Calculated properties

Within r2SCAN ΔSCF on r2SCAN+rVV10 geometries, a Si atom (in a molecule with no bond to the surface; bonded to N and 3 C; one of 2 alike) of intact adsorbed SiMe3(NHSiMe3) on Si3N4 (amorphous, 4.3 NH2 + 4.3 NH per nm²) (θ = 0.86 nm⁻²) (remark: not checked against measurements; one small patch, and a learned potential made the glass; the surface is metastable, as it has a lower form) is found to have a core-level Si 2p3/2 binding-energy shift relative to Si bonded to N and 3 C in gaseous SiMe3(NHSiMe3) of -1.48 eV, an initial-state part of the Si 2p3/2 shift (relative to Si bonded to N and 3 C in gaseous SiMe3(NHSiMe3)) of -0.58 eV and a final-state (screening) part of the Si 2p3/2 shift (relative to Si bonded to N and 3 C in gaseous SiMe3(NHSiMe3)) of -0.90 eV. A Si atom (bonded to 2 H and 2 N, and to O of the surface) of intact adsorbed SiH2(NHtBu)2 on bare MgO(100) (coverage 0.71 per nm²) was studied in r2SCAN ΔSCF on r2SCAN+rVV10 geometries (remark: not checked against measurements), where its core-level Si 2p3/2 binding-energy shift (relative to Si bonded to 2 H and 2 N in gaseous SiH2(NHtBu)2) equals -0.77 eV, its initial-state part of the Si 2p3/2 shift (relative to Si bonded to 2 H and 2 N in gaseous SiH2(NHtBu)2) equals 0.42 eV and its final-state (screening) part of the Si 2p3/2 shift (relative to Si bonded to 2 H and 2 N in gaseous SiH2(NHtBu)2) equals -1.19 eV. Within r2SCAN ΔSCF on r2SCAN+rVV10 geometries, a Si atom (bonded to H and 2 N, and to 2 Ru of the surface) of intact adsorbed SiH2(NEt2)2 on Ru(0001) with a quarter monolayer of atomic oxygen adsorbed at hcp hollows in a (2×2) arrangement (θ = 0.57 nm⁻²) (remark: not checked against measurements; partly dissociated, with a bond stretched by over 18%; at best metastable, as a reacted form is lower; a bond of the surface opens) is found to have a core-level Si 2p3/2 binding-energy shift (relative to Si bonded to 2 H and 2 N in gaseous SiH2(NEt2)2, after adding the adsorbate-free surface's work function) of -0.31 eV, an initial-state part of the Si 2p3/2 shift (relative to Si bonded to 2 H and 2 N in gaseous SiH2(NEt2)2, after adding the adsorbate-free surface's work function) of 2.41 eV and a final-state (screening) part of the Si 2p3/2 shift (relative to Si bonded to 2 H and 2 N in gaseous SiH2(NEt2)2, after adding the adsorbate-free surface's work function) of -2.72 eV. A Si atom (bonded to 2 F, and to 2 Si of the surface) of intact adsorbed SiF2 on pristine (010) facet of Pnma NiSi (smallest lattice constant b) (θ = 0.89 nm⁻²) was studied in RPBE ΔSCF on r2SCAN+rVV10 geometries (remark: not checked against measurements; the thin slab distorts; the surface is metastable, as it has a lower form; at best metastable, as a reacted form is lower), where its EB(Si 2p3/2) + Φ(adsorbate-free surface) − EB(Si 2p3/2 of Si bonded to 2 F in gas-phase SiF2) equals -4.54 eV. A Si atom (in ClH2Si; bonded to 2 H and Cl, and to O of the surface) of reacted SiH2Cl2 (split into ClH3OSi (with OH from the slab, with no bond to the surface) and Cl (on Al)) on hydroxylated α-Al2O3(0001), with 5.1 terminal OH and 5.1 bridging OH per nm² (coverage 0.73 per nm²) was studied in PBEsol ΔSCF on r2SCAN+rVV10 geometries (remark: not checked against measurements; other products may be lower), where its Si 2p3/2 XPS chemical shift vs. Si bonded to 2 H and 2 Cl in SiH2Cl2 vapor equals -1.47 eV. A Si atom (bonded to 3 H, and to 2 Ti of the surface) of intact adsorbed SiH3 on clean (100)-oriented TiN surface (θ = 0.86 nm⁻²) was studied in PBEsol ΔSCF on r2SCAN+rVV10 geometries (remark: not checked against measurements), where its EB(Si 2p3/2) + Φ(adsorbate-free surface) − EB(Si 2p3/2 of Si bonded to 4 H in gas-phase SiH4) equals -4.40 eV. Within HSE06 ΔSCF on r2SCAN+rVV10 geometries, a Si atom (bonded to 4 O, and to O of the surface) of intact adsorbed Si(OEt)4 on bare monoclinic-phase HfO2 (001) substrate (θ = 0.95 nm⁻²) (remark: not checked against measurements; the surface is metastable, as it has a lower form; partly dissociated, with a bond stretched by over 18%; at best metastable, as a reacted form is lower) is found to have a core-level Si 2p3/2 binding-energy shift (relative to Si bonded to 4 O in gaseous Si(OEt)4) of 0.61 eV. A Si atom (in SiH3; bonded to 3 H, and to 5 Cu of the surface) of the adsorbed product of the step SiH4 → SiH3* + H* on bare Cu(110) (coverage 0.93 per nm²) was studied in r2SCAN ΔSCF on r2SCAN+rVV10 geometries (remark: not checked against measurements; the product may have lower forms), where its EB(Si 2p3/2) + Φ(adsorbate-free surface) − EB(Si 2p3/2 of Si bonded to 4 H in gas-phase SiH4) equals -2.59 eV, its initial-state Si 2p3/2 binding energy shift (vs. Si bound to 4 H in gaseous SiH4, work function of the adsorbate-free surface added) equals 1.12 eV and its final-state (FS) term of the Si 2p3/2 CLS (ref. Si bound to 4 H in SiH4 gas, adsorbate-free surface WF added) equals -3.71 eV.